Simulation summary

## Ba3Au2Sn2 (C2/m, no. 12)
r2SCAN results
average interband dielectric loss factor ε″ over the 800–2500 nm band: 15

## Sr2AuAl7 (P-4m2)
r2SCAN results
average interband dielectric loss factor ε″ over the 800–2500 nm band: 30

## La5IrSn2 (Pbam, no. 55)
r2SCAN results
average interband dielectric loss factor ε″ over the 800–2500 nm band: 28

## Mo2N (Pmmn)
r2SCAN results
average interband dielectric loss factor ε″ over the 800–2500 nm band: 25

## Ta2Ir2Au (P4/mbm)
r2SCAN results
average interband dielectric loss factor ε″ over the 800–2500 nm band: 32

## LiLa2Rh4P3 (P-4m2, no. 115)
r2SCAN results
average interband dielectric loss factor ε″ over the 800–2500 nm band: 29

## Y6Te2S (C2/m, no. 12)
r2SCAN+rVV10 results
average interband dielectric loss factor ε″ over the 800–2500 nm band: 24

## Sr2CaRh2 (Immm, no. 71)
r2SCAN results
average interband dielectric loss factor ε″ over the 800–2500 nm band: 16

## SrRh6SbAs3 (P-6m2, no. 187)
r2SCAN results
average interband dielectric loss factor ε″ over the 800–2500 nm band: 32

## WMo11 (Immm, no. 71)
r2SCAN results
average interband dielectric loss factor ε″ over the 800–2500 nm band: 19

## InAs3 (R-3m)
r2SCAN results
average interband dielectric loss factor ε″ over the 800–2500 nm band: 7.3

## Nb14MoIn (P4/mmm, no. 123)
r2SCAN results
average interband dielectric loss factor ε″ over the 800–2500 nm band: 60

## BaTiRhP2 (I-4m2, no. 119)
r2SCAN results
average interband dielectric loss factor ε″ over the 800–2500 nm band: 16

## VCoAl5 (P4/mmm, no. 123)
r2SCAN results
average interband dielectric loss factor ε″ over the 800–2500 nm band: 30

## ordered Ag3In0.5Ga0.5 (R-3, no. 148)
r2SCAN results
average interband dielectric loss factor ε″ over the 800–2500 nm band: 55

## Sc8CAs3Te4 (R-3m, no. 166)
r2SCAN results
average interband dielectric loss factor ε″ over the 800–2500 nm band: 5.0

## Fe5Pt4 (I4/mmm)
r2SCAN results
average interband dielectric loss factor ε″ over the 800–2500 nm band: 33

## NiAsP (P21/c, no. 14)
r2SCAN results
average interband dielectric loss factor ε″ over the 800–2500 nm band: 18

## MgIn2Bi (P4/mmm)
r2SCAN+rVV10 results
average interband dielectric loss factor ε″ over the 800–2500 nm band: 44

## Nb3Rh3Pd2 (Immm, no. 71)
r2SCAN results
average interband dielectric loss factor ε″ over the 800–2500 nm band: 49

## Pd3PtSi4 (Pm, no. 6)
r2SCAN results
average interband dielectric loss factor ε″ over the 800–2500 nm band: 17

## V4AuGaC2 (P-6m2, no. 187)
r2SCAN results
average interband dielectric loss factor ε″ over the 800–2500 nm band: 41

## Hf3C2N (Immm, no. 71)
r2SCAN results
average interband dielectric loss factor ε″ over the 800–2500 nm band: 4.9

## SmPdTl (P-62m, no. 189)
r2SCAN results
average interband dielectric loss factor ε″ over the 800–2500 nm band: 29